Calculated properties

We ran LAK on r²SCAN geometries on an O atom (bonded to 1 In and 2 Ga; 2.67 Å from the defect) at interstitial H (charge -1; as H on metal; nearest metals In at 1.9 Å, Ga at 2.0 Å, Zn at 2.6 Å, Ga at 3.1 Å and Zn at 3.4 Å) in InGaZnO<sub>4</sub> (amorphous) (remark: such values missed their lab check; a learned potential made the glass; usually not the lowest form at this charge) and found that its ¹⁷O quadrupole coupling constant (C_Q) is 4.19 MHz.
We ran r2SCAN on an O atom (bonded to 1 In and 2 Ga; to 1 In and 3 Ga without the defect; 3.92 Å from the defect) at an O vacancy holding one H (charge -1; as H on metal; the missing O was bonded to 2 In and 1 Ga; nearest metals In at 1.4 Å, In at 1.9 Å, Ga at 2.2 Å, In at 3.4 Å and In at 3.4 Å) in amorphous indium gallium oxide with an atomic In:Ga ratio of 2:1 (remark: such values missed their lab check; a learned potential made the glass; metals trap two of the electrons, and in HSE06 such forms are almost never as stable as charge +1; the sign means little, as η is near 1) and found that its ¹⁷O quadrupole coupling constant (C_Q) is 3.19 MHz and its EFG tensor asymmetry is 0.99.